amorphous indium gallium zinc oxide with an atomic ratio of In:Ga:Zn = 10:1:1, In atom (bonded to 5 O; 3.57 Å from the defect) at an O vacancy (charge +2; the missing O was bonded to 2 In and 1 Zn; nearest metals In at 2.4 Å, Zn at 2.5 Å, In at 2.6 Å, In at 3.3 Å and In at 3.6 Å) / LAK on r2SCAN geometries (remark: such values missed their lab check, which had only other elements; a learned potential made the glass; the structure isn't a minimum in HSE06; includes a lasting rearrangement of the glass) / ¹¹⁵In quadrupolar coupling constant C_Q -242 MHz
monoclinic HfO2 (P21/c), Zr on Hf's site next to a vacancy of O, charge +1, spin 1/2, on the O site with 3 Hf at a mean 2.08 Å, about C1 symmetry, nucleus: Hf with 6 O at 2.03 to 2.16 Å, 4.1 Å from the atom with the most spin / DD-PBE0 on HSE06 geometries / Voronoi atomic spin population ρ 0.169 electrons
monoclinic zirconia, defect pair of lanthanum at the zirconium position and scandium at the zirconium position (LaZr–ScZr), charge -1, spin 1/2, about C1 symmetry, nucleus: Zr with 7 O at 2.03 to 2.35 Å, 3.84 Å from the atom with the most spin / DD-PBE0 on HSE06 geometries (remark: this charge is never the stable one; the isotropic part lacks core polarization) / axial hyperfine parameter b of ⁹¹Zr (defined by A∥ = a + 2b) -2.42 MHz
hydroxylated α-cristobalite SiO2(101) (single silanols, 4.9 OH/nm²), band of the antisymmetric C-H stretch of CH3 bonded to Si (6 modes per cell) at the reacting site before the step O-SiMe3* + MgCp2 → O-Mg(C5H5)* + Si(C5H5)Me3 (earlier: SiMe3(NMe2) binds at O-H and loses NMe2 as HNMe2), 1.6 nm² cell / GGA-PBEsol (remark: not checked against measurements; rough, from few k-points) / IR intensity per cell summed over both in-plane directions 15 km/mol
bare (110) face of GaAs, C atom (in C2H6Al; bonded to 3 H and Al; C-Al 1.97 Å) of the adsorbed product of the step AlMe3 → AlMe2* + Me*, coverage 0.74 per nm² / r2SCAN ΔSCF on r2SCAN+rVV10 geometries (remark: its lab check passed, but had no case like this; the product may have lower forms) / binding energy Eb of the carbon 1s level with respect to the vacuum level of the surface without adsorbates (calibrated to one measured line) 288.36 eV
Ni at the (11-24)[1-100] symmetric tilt grain boundary in hcp Ru, one solute atom per 0.65 nm² / RPBE (remark: only its sign in r2SCAN was checked against measurements) / Rice-Wang ΔW_sep per solute, most favorable free-surface site on either side of the fracture (< 0 embrittling) -0.62 eV
Cu3Al (Pmmn), freestanding 0.45 nm (001) film, with the a axis shorter than b, 4 atomic layers, both faces Al/Cu-terminated and cut 0.77 Å above the next Cu layer / RPBE on rescaled r2SCAN geometries / electronic density of states at the Fermi energy, N(EF) 0.433 states/(eV atom)
F⁻-induced Si–N bond scission in SiF3-NHSiH3 (a cluster representing silicon nitride) in water, 2 further explicit waters, etchant at 1 mol/L, associative path / PBE0-D3(BJ)/SMD//B3LYP-D4 (remark: this method missed its lab check; the change with temperature is unreliable; ωB97M-V's Si-N barriers are far below those from measured etch rates) / log10 of the reaction rate per bond in 1/s from the Eyring equation at 80 °C with 1 M etchant 5.8
third transition state in the aqueous oxidation of the Ge-Si bond of GeH(OH)2-SiH3 (a cluster model of SiGe) by H2O2 with HF, 3 further explicit waters, etchant at 1 mol/L, its parts already together, multistep oxidation; at this point: 2 H transfers / ωB97M-V/SMD//B3LYP-D4 / intrinsic atomic orbital partial charge on the central germanium atom 0.49 e / net atomic charge of the leaving Si from IAO population analysis 1.06 e
GaP(110), otherwise clean, reaction Ga(C2H5)2* → GaC2H5* + H* + C2H4(g) (β-hydride elimination; the group's β H atom goes to a surface Ga atom that is three or more bonds from its site) at two bonded surface atoms (Ga-H and P-Ga(C2H5)2), 1.25 nm² cell / rev-vdW-DF2//r2SCAN+rVV10 (remark: not checked against measurements) / activation energy 1.18 eV / activation barrier for the reverse reaction, starting from the adsorbed products 0.48 eV / overall energy barrier including desorption (largest rise from any state to a subsequent one) 1.27 eV
single Ti adatom on β-Si3N4(10-10) with 4.5 NH2 and 4.5 NH per nm², unreacted with the surface / GGA-PBEsol (remark: the same calculation in r2SCAN+rVV10 missed its lab check; may include a change of the surface itself) / binding energy relative to the free atom (positive = bound) 1.83 eV
layered hexagonal (held flat) AlN with Be on 25% of the cation sites and Si on 25% of the cation sites, stress-free, one quasi-random Al24Be12Si12N48 cell / HSE06 on r2SCAN+rVV10 geometries (remark: not checked against measurements) / total energy relative to the wurtzite structure 361.1 meV per formula unit
amorphous indium gallium zinc oxide with an atomic ratio of In:Ga:Zn = 1:4:1, Ga atom (bonded to 5 O; 2.98 Å from the defect) at interstitial H (charge -1; as H on metal; nearest metals Ga at 1.6 Å, Zn at 1.8 Å, Ga at 2.8 Å, Ga at 2.9 Å and Ga at 3.0 Å) / r²SCAN (remark: not checked against measurements; a learned potential made the glass; usually not the lowest form at this charge; without the cell's charged background, about 0.2 eV higher per unit of positive charge; with the core hole its sign may differ) / initial-state gallium 1s core-electron binding energy minus its mean value in the film without defects -0.55 eV / initial-state gallium 1s core-electron binding energy minus that of the same atom without the defect -0.11 eV
Ta(CH3)3Cl2 + HCl → Ta(CH3)2Cl3 + CH4 (gas-phase protonolysis) / transition-state theory with Eckart tunneling on ωB97M-V//ωB97X-D3(BJ) (remark: this method missed its lab check on rates) / log10 rate constant (cm3 molecule-1 s-1, 100 °C, high-P limit) -18.5 / log10 rate constant (cm3 molecule-1 s-1, 200 °C, high-P limit) -17.4 / log10 rate constant (cm3 molecule-1 s-1, 300 °C, high-P limit) -16.6 / log10 rate constant (cm3 molecule-1 s-1, 400 °C, high-P limit) -16.0
amorphous In-Ga-Zn oxide (In:Ga:Zn = 2:1:3), Zn atom (bonded to 4 O; 2.62 Å from the defect) at an O vacancy holding one H (charge +1; as H on metal; the missing O was bonded to 1 In and 2 Zn; nearest metals Zn at 1.8 Å, In at 2.0 Å, Zn at 2.6 Å, Zn at 3.4 Å and Zn at 3.4 Å) / LAK on r2SCAN geometries (remark: such values missed their lab check; a learned potential made the glass) / QCC C_Q for Zn-67 27.2 MHz
W (tungsten) (Im-3m), substitutional Os on the W site at the 1/2⟨111⟩ 71° mixed dislocation, Burgers vector 1/2⟨111⟩, line along ⟨111⟩, glide plane (110), one defect per 8.2 Å of line / r2SCAN on PBEsol geometries (remark: this method missed its lab check) / defect–dislocation binding energy, positive for attraction 1.01 eV